Simulation summary

CrRh2Sn (P4/mmm); r²SCAN; N(E) within ~0.4 eV of EF 0.570 states/eV per atom; spin polarization near the Fermi level 57.21 %; maximum site-projected spin moment 3.516 μ_B
NbWTe4 (P-3m1); DFT-LDA (remark: doubtful: a reported test of magnetic order or of stability may not show what is said of it); N(E) within ~0.4 eV of EF 0.493 states/eV per atom